Formula; Space group; System; Functional; Remark; Result
Nb3Au; Pm-3n; In substituting for Au, 1 in 8; GGA-PBEsol; -; substitution energy 0.44 eV
PtPd3Zr2Si4; C222; -; GGA-PBEsol; -; volume 15.6 Å³ per atom
RhWV2; P4/mmm; (110) surface plane, 6.4 Å thick layer; HISS+SOC; doubtful: it includes the strain energy of another functional's geometry; surface energy 2.85 J/m²
GaCuHf4; P4/mcc; -; HSE06 hybrid DFT; -; density of states within about 0.4 eV of the Fermi level 0.842 states/eV per atom
Hg3SeTe2; I-4m2; (100) surface, 4.5 Å film; GGA-PBEsol; -; surface energy 0.15 J/m²
MgZn5O6; C2/m; neutral Mg-on-Zn antisite (site 1 of 3), 36-atom cell; HSEsol; -; "calculated widest gap near the Fermi level 3.173 eV; calculated gap between filled and empty levels 3.173 eV"
RuCs2O2Cl4; I4/mmm; -; HISS+SOC; -; calculated smallest direct gap 4.026 eV
Ni4CaSrF12; C2/m; -; CHGNet 0.3.0+D3(BJ) (machine-learned potential); -; bulk modulus 56 GPa
NiPdCo4Fe6; P4mm; Co-site Mn (next to 5 Co and 8 Fe), Mn doping level: 25%; HSEsol; -; "density of states within about 0.4 eV of the Fermi level 0.316 states/eV per atom; spin polarisation near the Fermi level -32.64 %; net spin moment of the cell 29.25 μB; largest spin moment on one atom 3.781 μB"
Zn2Ti3N; P4132; -; GGA-PBEsol; -; calculated band gap 0.00 eV
NbScO4; C2/m; (110) surface plane, 11.1 Å thick layer; r2SCAN meta-GGA; -; ionization energy 7.26 eV
AuPtRhTi; I-4m2; -; r2SCAN meta-GGA; -; "lattice constant a 3.992 Å; lattice constant c 7.657 Å"